First-principles data

At the r2SCAN+rVV10 level, Sc-substituted polar orthorhombic ZrO₂ with Sc on 6.25% of cation sites and 1.56% of the O sites vacant to compensate it (relaxed lattice parameters and positions (zero stress), one Zr₃₀Sc₂O₆₃ SQS, no configurational averaging) shows a mean q_B(Sc) of 2.12 e, a mean q_B(Zr) of 2.69 e and a mean q_B(O) of -1.35 e.

At the r2SCAN+rVV10 level, Sc-substituted polar orthorhombic ZrO₂ with Sc on 6.25% of cation sites and 1.56% of the O sites vacant to compensate it (0% biaxial strain relative to the polar phase's (111) plane, lowest-energy orientation for this phase, one Zr₃₀Sc₂O₆₃ SQS cell) shows a mean q_B(Sc) of 2.12 e, a mean q_B(Zr) of 2.69 e and a mean q_B(O) of -1.35 e.

According to r2SCAN+rVV10, tetragonal (P42/nmc) HfO2 with Sc on 6.25% of the cation sites and F on 3.12% of the anion sites (stress-free, one quasi-random Hf30Sc2O62F2 cell) has a mean q_B(Sc) of 2.13 e, a mean q_B(Hf) of 2.74 e, a mean q_B(O) of -1.37 e and a mean q_B(F) of -0.81 e.

According to r2SCAN+rVV10, monoclinic (P21/c) HfO2 with Sc on 6.25% of the cation sites and compensating vacancies on 1.56% of the O sites (clamped to the polar phase's (001) plane at -2% biaxial strain, in its own lowest orientation, one quasi-random Hf30Sc2O63 cell) has a mean q_B(Sc) of 2.10 e, a mean q_B(Hf) of 2.71 e and a mean q_B(O) of -1.36 e.

According to r2SCAN+rVV10, Sc-substituted polar orthorhombic ZrO₂ with Sc on 18.8% of cation sites and 4.69% of the O sites vacant to compensate it (relaxed lattice parameters and positions (zero stress), one Zr₂₆Sc₆O₆₁ SQS, no configurational averaging) (remark: a more distorted form of the stress-free polar phase is lower) has a mean q_B(Sc) of 2.11 e, a mean q_B(Zr) of 2.68 e and a mean q_B(O) of -1.35 e.

At the r2SCAN+rVV10 level, Sc,Nb co-doped antipolar orthorhombic Pbca Hf₀.₅Zr₀.₅O₂ with 12.5% Sc and 12.5% Nb on the cation sites (relaxed lattice parameters and positions (zero stress), one Hf₁₂Zr₁₂Sc₄Nb₄O₆₄ SQS, no configurational averaging) shows a mean q_B(Sc) of 2.13 e, a mean q_B(Hf) of 2.73 e, a mean q_B(Zr) of 2.69 e, a mean q_B(Nb) of 2.88 e and a mean q_B(O) of -1.33 e.

At the r2SCAN+rVV10 level, Hf₀.₅Zr₀.₅O₂:Sc,P (3.12 and 3.12 cat%, respectively) in the monoclinic P21/c phase (relaxed lattice parameters and positions (zero stress), one Hf₁₅Zr₁₅ScPO₆₄ SQS, no configurational averaging) shows a mean q_B(Sc) of 2.13 e, a mean q_B(Hf) of 2.72 e, a mean q_B(Zr) of 2.68 e, a mean q_B(P) of 3.84 e and a mean q_B(O) of -1.36 e.

According to r2SCAN+rVV10, tetragonal (P42/nmc) Hf0.5Zr0.5O2 with Sc on 3.12% of the cation sites and Ta on 3.12% of the cation sites (stress-free, one quasi-random Hf15Zr15ScTaO64 cell) has a mean q_B(Sc) of 2.14 e, a mean q_B(Hf) of 2.74 e, a mean q_B(Zr) of 2.70 e, a mean q_B(Ta) of 3.01 e and a mean q_B(O) of -1.35 e.

According to r2SCAN+rVV10, polar orthorhombic (Pca21) HfO2 with Sc on 6.25% of the cation sites, compensating vacancies on 1.56% of the O sites and uncompensated vacancies on 1.56% of the O sites (stress-free, one quasi-random Hf30Sc2O62 cell) has a mean q_B(Sc) of 2.11 e, a mean q_B(Hf) of 2.69 e and a mean q_B(O) of -1.37 e.

According to r2SCAN+rVV10, centrosymmetric orthorhombic (Pbcn) ZrO₂ with Sc dopants on 12.5% and Nb dopants on 12.5% of the metal sites (relaxed lattice parameters and positions (zero stress), one Zr₂₄Sc₄Nb₄O₆₄ SQS, no configurational averaging) has a mean q_B(Sc) of 2.14 e, a mean q_B(Zr) of 2.70 e, a mean q_B(Nb) of 2.90 e and a mean q_B(O) of -1.33 e.

According to r2SCAN+rVV10, ZrO₂:Sc,Ta (6.25 and 6.25 cat%, respectively) in the monoclinic P21/c phase (relaxed lattice parameters and positions (zero stress), one Zr₂₈Sc₂Ta₂O₆₄ SQS, no configurational averaging) has a mean q_B(Sc) of 2.13 e, a mean q_B(Zr) of 2.68 e, a mean q_B(Ta) of 3.04 e and a mean q_B(O) of -1.33 e.

At the r2SCAN+rVV10 level, ZrO₂:Sc,Ta (12.5 and 12.5 cat%, respectively) in the monoclinic P21/c phase (relaxed lattice parameters and positions (zero stress), one Zr₂₄Sc₄Ta₄O₆₄ SQS, no configurational averaging) shows a mean q_B(Sc) of 2.12 e, a mean q_B(Zr) of 2.68 e, a mean q_B(Ta) of 3.03 e and a mean q_B(O) of -1.33 e.

At the r2SCAN+rVV10 level, ZrO₂:Sc,V (3.12 and 3.12 cat%, respectively) in the monoclinic P21/c phase (relaxed lattice parameters and positions (zero stress), one Zr₃₀ScVO₆₄ SQS, no configurational averaging) shows a mean q_B(Sc) of 2.13 e, a mean q_B(Zr) of 2.68 e, a mean q_B(V) of 2.36 e and a mean q_B(O) of -1.33 e.

At the r2SCAN+rVV10 level, monoclinic (P21/c) Hf0.5Zr0.5O2 with Sc on 6.25% of the cation sites and F on 3.12% of the anion sites (stress-free, one quasi-random Hf15Zr15Sc2O62F2 cell) shows a mean q_B(Sc) of 2.14 e, a mean q_B(Hf) of 2.72 e, a mean q_B(Zr) of 2.68 e, a mean q_B(O) of -1.35 e and a mean q_B(F) of -0.81 e.

According to r2SCAN+rVV10, Sc-substituted polar orthorhombic Hf₀.₅Zr₀.₅O₂ with Sc on 6.25% of cation sites and 1.56% of the O sites vacant to compensate it (+1% biaxial strain relative to the polar phase's (111) plane, lowest-energy orientation for this phase, one Hf₁₅Zr₁₅Sc₂O₆₃ SQS cell) has a mean q_B(Sc) of 2.12 e, a mean q_B(Hf) of 2.73 e, a mean q_B(Zr) of 2.69 e and a mean q_B(O) of -1.36 e.

According to r2SCAN+rVV10, HfO₂, tetragonal, S.G. P42/nmc, cation sites 6.25% Sc and 3.12% W (relaxed lattice parameters and positions (zero stress), one Hf₂₉Sc₂WO₆₄ SQS, no configurational averaging) has a mean q_B(Sc) of 2.14 e, a mean q_B(Hf) of 2.74 e, a mean q_B(W) of 3.09 e and a mean q_B(O) of -1.36 e.

At the r2SCAN+rVV10 level, wurtzite GaN with 50% Sc on the cation sublattice, the Sc atoms occupying only every other basal plane (fully relaxed Ga₂₄Sc₂₄N₄₈ supercell) shows a mean q_B(Sc) of 1.88 e, a mean q_B(Ga) of 1.61 e and a mean q_B(N) of -1.75 e.

According to r2SCAN+rVV10, polar orthorhombic (Pca21) ZrO2 with Sc on 6.25% of the cation sites and Nb on 6.25% of the cation sites (stress-free, one quasi-random Zr28Sc2Nb2O64 cell) has a mean q_B(Sc) of 2.13 e, a mean q_B(Zr) of 2.69 e, a mean q_B(Nb) of 2.88 e and a mean q_B(O) of -1.33 e.

According to r2SCAN+rVV10, sphalerite-type Al₀.₆₇Sc₀.₃₃N in which compensating vacancies account for 4.17% of the cation positions and 4.17% of the N positions (relaxed lattice parameters and positions (zero stress), one Al₃₀Sc₁₆N₄₆ SQS, no configurational averaging) has a mean q_B(Sc) of 1.87 e, a mean q_B(Al) of 2.48 e and a mean q_B(N) of -2.26 e.

According to r2SCAN+rVV10, h-BN-like GaN with 58.3% Sc substitution on the cation sublattice, layers constrained to be planar (relaxed lattice parameters and positions (zero stress), one Sc₂₈Ga₂₀N₄₈ SQS, no configurational averaging) has a mean q_B(Sc) of 1.89 e, a mean q_B(Ga) of 1.65 e and a mean q_B(N) of -1.79 e.

At the r2SCAN+rVV10 level, antipolar orthorhombic ZrO₂ (Pbca) with 12.5% of the cations replaced by Sc and 6.25% of the anions by F (relaxed lattice parameters and positions (zero stress), one Zr₂₈Sc₄O₆₀F₄ SQS, no configurational averaging) shows a mean q_B(Sc) of 2.14 e, a mean q_B(Zr) of 2.69 e, a mean q_B(O) of -1.34 e and a mean q_B(F) of -0.82 e.

According to r2SCAN+rVV10, titanium-doped zinc blende Al₀.₆₇Sc₀.₃₃N, 18.8% of cation sites, with vacancy compensation on 6.25% of cation sites (relaxed lattice parameters and positions (zero stress), one Al₂₀Sc₁₆Ti₉N₄₈ SQS, no configurational averaging) has a mean q_B(Sc) of 1.89 e, a mean q_B(Al) of 2.48 e, a mean q_B(Ti) of 1.99 e and a mean q_B(N) of -2.04 e.

According to r2SCAN+rVV10, ZrO₂:(Sc,F) in the polar Pca2₁ phase, 3.12% cation-site Sc and 1.56% anion-site F (relaxed lattice parameters and positions (zero stress), one Zr₃₁ScO₆₃F SQS, no configurational averaging) has a mean q_B(Sc) of 2.14 e, a mean q_B(Zr) of 2.69 e, a mean q_B(O) of -1.35 e and a mean q_B(F) of -0.82 e.